{"formula": "trigonal Te", "sg": "#152", "case": "Li interstitial defect", "xc": "r2SCAN+rVV10 with HSE06 band edges + a hydrogenic model with r2SCAN's band mass", "remark": "an unsure finite-size correction; a lower state may be missing; spin-orbit coupling matters here, and is left out; this method missed its lab check", "(+/0) defect level above the top of the valence band [eV]": 0.61, "(+/0) defect level below the bottom of the conduction band [eV]": 0.00}
{"formula": "added Ru atom in a-SiCN:H (H content 39 at.%)", "case": "averaged over cells with only the lowest-energy site of each counted", "xc": "HSE06 on r2SCAN geometries", "remark": "not checked against measurements; the glass is a bond-switching model", "(2+/+) defect level above the top of the valence band [eV]": 1.15, "(+/0) defect level above the top of the valence band [eV]": 1.60, "(0/-) defect level above the top of the valence band [eV]": 3.24}
{"formula": "YAG (Y3Al5O12)", "sg": "#230", "case": "substitutional P impurity at the O site", "xc": "r2SCAN with HSE06 band edges", "remark": "an unsure finite-size correction; the host's gap may be too narrow; this method missed its lab check", "(5+/3+) defect level above the top of the valence band [eV]": 2.44, "(5+/3+) defect level below the bottom of the conduction band [eV]": 3.82, "(3+/+) defect level above the top of the valence band [eV]": 2.96, "(3+/+) defect level below the bottom of the conduction band [eV]": 3.29}
{"formula": "zinc-blende AlAs", "sg": "F-43m", "case": "interstitial P", "xc": "r2SCAN with HSE06 band edges + a polaron self-interaction correction", "remark": "a lower state may be missing; may be too deep; a charge may not be stable", "(0/-) defect level above the top of the valence band [eV]": 1.11, "(0/-) defect level below the bottom of the conduction band [eV]": 0.98}
{"formula": "c-BAs", "case": "substitutional C impurity at the B site", "xc": "DD-RSH-CAM", "remark": "this method missed its lab check", "(+/0) defect level above the top of the valence band [eV]": 1.47, "(+/0) defect level below the bottom of the conduction band [eV]": 0.32}
{"formula": "monoclinic HfO2", "case": "Ru interstitial defect", "xc": "HSE06", "remark": "a lower state may be missing; less sure for a partly filled d or f shell; the host's gap may be too narrow; this method missed its lab check", "(+/0) defect level above the top of the valence band [eV]": 3.85, "(+/0) defect level below the bottom of the conduction band [eV]": 1.83, "(0/2-) defect level above the top of the valence band [eV]": 4.90, "(0/2-) defect level below the bottom of the conduction band [eV]": 0.78}
{"formula": "Zn interstitial in carbon-doped oxide (SiCOH) with CH3:Si = 2:3", "case": "averaged over cells with only the lowest-energy site of each counted", "xc": "DD-PBE0 on r2SCAN geometries", "remark": "not checked against measurements; the glass is a bond-switching model", "(2+/0) defect level above the top of the valence band [eV]": 4.60}
{"formula": "vacancy on the Se site of free-standing puckered single-layer SnSe", "xc": "HSE06", "remark": "an unsure charge correction; such values missed their lab check", "(2+/+) defect level above the top of the valence band [eV]": 0.32, "(2+/+) defect level below the bottom of the conduction band [eV]": 1.28, "CTL (+2/+1) w.r.t. vacuum [eV]": -4.45, "(0/2-) defect level above the top of the valence band [eV]": 1.17, "(0/2-) defect level below the bottom of the conduction band [eV]": 0.43, "CTL (0/-2) w.r.t. vacuum [eV]": -3.60}
{"formula": "hexagonal CdS", "case": "substitutional C impurity at the S site", "xc": "r2SCAN+rVV10 with HSE06 band edges", "remark": "a charge may not be stable", "(-/2-) defect level above the top of the valence band [eV]": 2.05, "(-/2-) defect level below the bottom of the conduction band [eV]": 0.18}
{"formula": "B-Ta2O5", "case": "substitutional As impurity at the Ta site", "xc": "HSE06", "remark": "the host's gap is unsure", "(0/2-) defect level above the top of the valence band [eV]": 3.03, "(0/2-) defect level below the bottom of the conduction band [eV]": 1.73}
{"formula": "single Pd atom adsorbed on a suspended 2H-MoSe2 monolayer", "xc": "r2SCAN+rVV10 + spin-orbit coupling", "remark": "such values missed their lab check", "(0/-) defect level above the top of the valence band [eV]": 2.17, "(0/-) defect level below the bottom of the conduction band [eV]": -0.71, "CTL (0/-1) w.r.t. vacuum [eV]": -3.31}
{"formula": "ferroelectric LiTaO3", "sg": "#161", "case": "substitutional H impurity at the O site", "xc": "r2SCAN with HSE06 band edges + a polaron self-interaction correction", "remark": "the host's gap is unsure; this method missed its lab check", "(+/0) defect level above the top of the valence band [eV]": 4.74, "(+/0) defect level below the bottom of the conduction band [eV]": 0.70}
{"formula": "2H-MoS2", "case": "substitutional As impurity at the Mo site", "xc": "G0W0 from r2SCAN + r2SCAN+rVV10 relaxation energies", "remark": "not converged with the cell's size; not checked against measurements", "(0/-) defect level above the top of the valence band [eV]": 0.36}
{"formula": "wurtzite BeO", "sg": "P63mc", "case": "interstitial Si", "xc": "DD-RSH-CAM", "remark": "a lower state may be missing; not converged with the cell's size; a charge may not be stable; the host's gap may be too wide; this method missed its lab check", "(2-/3-) defect level above the top of the valence band [eV]": 8.71, "(2-/3-) defect level below the bottom of the conduction band [eV]": 2.96, "(3-/4-) defect level above the top of the valence band [eV]": 8.73, "(3-/4-) defect level below the bottom of the conduction band [eV]": 2.94}
{"formula": "bixbyite In2O3", "sg": "#206", "case": "substitutional Ni impurity at the In site, ground-state configuration in each charge state", "xc": "r²SCAN", "remark": "not checked against measurements", "(+/0) defect level above the top of the valence band [eV]": 0.95, "shift per unit pressure of the (+1/0) defect level measured from the valence band edge, E_T − E_V [meV/GPa]": 15, "pressure dependence of the (+1/0) level depth below E_C, d(E_C − E_T)/dP [meV/GPa]": 19}
{"formula": "oxygen interstitial (O_i) in a-In-Ga-Zn-O with In:Ga:Zn = 10:1:1", "case": "site with a peroxide configuration at q = 0, O–Zn = 2.00 Å and O–In = 2.14 Å on one O, O–In = 2.17 and 2.41 Å on the other", "xc": "HSE06 (relaxed in HSE06)", "remark": "a learned potential made the glass; not checked against measurements, and a related check on crystals missed; one site in one model", "(0/2-) defect level above the top of the valence band [eV]": 1.49}
{"formula": "monoclinic As2Se3", "sg": "P21/c", "case": "H on Se's site, on the 4e site with 2 As neighbours at a mean 2.41 Å", "xc": "r2SCAN+rVV10 with HSE06 band edges", "remark": "a charge may not be stable; this method missed its lab check", "(+/0) defect level above the top of the valence band [eV]": 0.85, "(+/0) defect level below the bottom of the conduction band [eV]": 1.15, "(0/-) defect level above the top of the valence band [eV]": 1.06, "(0/-) defect level below the bottom of the conduction band [eV]": 0.93}
{"formula": "Y adatom on a freestanding h-BN monolayer", "xc": "dielectric-dependent range-separated hybrid r2SCAN", "remark": "such values missed their lab check", "(2+/+) defect level above the top of the valence band [eV]": 0.56, "CTL (+2/+1) w.r.t. vacuum [eV]": -7.28, "(+/0) defect level above the top of the valence band [eV]": 3.99, "CTL (+1/0) w.r.t. vacuum [eV]": -3.85}
{"formula": "3C-SiC", "sg": "F-43m", "case": "Ni on Si's site, net spin 2 μB at charge 0 and 3 μB at charge -1", "xc": "HISS", "remark": "this method missed its lab check", "(0/-) defect level above the top of the valence band [eV]": 1.08, "(0/-) defect level below the bottom of the conduction band [eV]": 1.67}
{"formula": "wurtzite GaN", "sg": "P63mc", "case": "interstitial W, net spin 0 μB at charge +4 and 1 μB at charge +3, in a metastable form at charge +3", "xc": "r²SCAN", "remark": "this method missed its lab check", "(4+/3+) defect level above the top of the valence band [eV]": 0.81, "(4+/3+) defect level below the bottom of the conduction band [eV]": 1.55}
{"formula": "zinc-blende GaAs", "sg": "#216", "case": "substitutional Si impurity at the As site", "xc": "HSE06", "remark": "spin-orbit coupling matters here, and is left out; may be too deep; not checked against measurements", "(0/-) defect level above the top of the valence band [eV]": 0.18, "(0/-) defect level below the bottom of the conduction band [eV]": 1.17, "measured": "GaAs (F-43m): defect level above the valence band = 0.0345 eV (for Si, acceptor), defect level above the valence band = 34.5 meV (for Si, acceptor on As site)"}
{"formula": "free-standing single layer of BiOCl with one Bi atom missing", "xc": "r2SCAN+rVV10 + spin-orbit coupling", "remark": "a carrier spreads over the cell; such values missed their lab check", "(-/2-) defect level above the top of the valence band [eV]": 0.90, "(-/2-) defect level below the bottom of the conduction band [eV]": 1.94, "CTL (-1/-2) w.r.t. vacuum [eV]": -6.83}
{"formula": "zinc-blende InSb", "sg": "#216", "case": "substitutional Zr impurity at the In site", "xc": "HSE06 + a hydrogenic model with r2SCAN's band mass", "remark": "an unsure finite-size correction; spin-orbit coupling matters here, and is left out; less sure for a partly filled d or f shell; this method missed its lab check", "(+/0) defect level above the top of the valence band [eV]": 0.36, "(+/0) defect level below the bottom of the conduction band [eV]": 0.00}
{"formula": "vacancy of Mo in free-standing monolayer MoSSe (Janus 2H)", "xc": "dielectric-dependent range-separated hybrid r2SCAN", "remark": "such values missed their lab check", "(-/2-) defect level above the top of the valence band [eV]": 2.32, "(-/2-) defect level below the bottom of the conduction band [eV]": 0.28, "CTL (-1/-2) w.r.t. vacuum [eV]": -4.02}